RhAu$_{2}$Zn$_{3}$ (P4/mmm, No. 123); PET-OMAD-S (machine-learned potential); volume: 14.5 Å³ per atom
Sn$_{5}$Se$_{6}$ (C2/m, No. 12); mBEEF; density of states within about 0.4 eV of the Fermi level: 0.388 states/eV per atom
Ti$_{3}$Ta (Imm2, No. 44), (100) face, film 4.2 angstroms in thickness; r2SCAN+D3(BJ)-ATM+SOC (remark: doubtful: it includes the strain energy of another functional's geometry); surface energy: 2.39 J/m²
Ru$_{2}$CoCu$_{4}$Al (R3m, No. 160); MVS; density of states within about 0.4 eV of the Fermi level: 0.601 states/eV per atom; spin polarisation near the Fermi level: -27.12 %; largest spin moment on one atom: 2.117 μB
Mn$_{3}$Ni$_{2}$ (P4/mmm, No. 123), (101) face, film 10.8 angstroms in thickness; AM05; work function: 3.73 eV
In$_{6}$GaNAs$_{6}$ (P1, No. 1), V$_\text{As}^{0}$ center (site 4 of 6), 42-atom supercell, elemental reference states; DFT-HSE06 (remark: doubtful: it includes the strain energy of another functional's geometry); defect formation energy: 2.50 eV
Ca2CuFeO3Se (P4/nmm), (100) surface, 9.5 Å film; DFT-PBEsol; work function: 3.56 eV
CsAgC2 (P42/mmc), Si substituting for C, 1 in 16; DFT-r2SCAN; lattice constant a: 5.312 Å; lattice constant c: 8.622 Å; mean distance from the doped site to its nearest neighbour: 1.655 Å; change in volume per atom: 0.342 %
TiSiGe (Fdd2), (010) surface, 10.8 Å film; DFT-r2SCAN; work function: 3.97 eV
WCrB (Pnma, No. 62); DFT-r2SCAN; lattice constant a: 5.892 Å; lattice constant b: 3.055 Å; lattice constant c: 7.114 Å
RhCo$_{2}$Ni (P4mm, No. 99), (110) face, film 7.2 angstroms in thickness; DFT-r2SCAN; surface energy: 2.33 J/m²
IrCu$_{3}$Al$_{6}$ (P3m1, No. 156); DFT-PBEsol (remark: without LO-TO splitting); top optical phonon: 387 cm⁻¹
NaCuC2 (P4/mmm); DFT-HSE06; energy of formation: 0.29 eV per atom
YScZr$_{6}$Cu$_{4}$ (I4mm, No. 107); DFT-HSE06; density of states within about 0.4 eV of the Fermi level: 0.683 states/eV per atom; shear modulus (Hill average): 44.63 GPa; Young's modulus (Hill average): 115.4 GPa; Poisson's ratio (Hill average): 0.292; longitudinal speed of sound in a polycrystal: 4.862 km/s; transverse speed of sound in a polycrystal: 2.633 km/s
caesium tetrachloroaluminate (Pnma, No. 62), V$_\text{Al}^{0}$ center, supercell size: 24 atoms; DFT-r2SCAN; net spin moment of the cell: 1 μB; largest spin moment on one atom: 0.449 μB
V$_{7}$Sn (I4/mmm, No. 139), (100) face, film 6.4 angstroms in thickness; DFT-r2SCAN; mean distance to the nearest neighbour: 2.495 Å; distance between the film's outermost nuclei: 4.984 Å; shortest distance between two atoms: 2.376 Å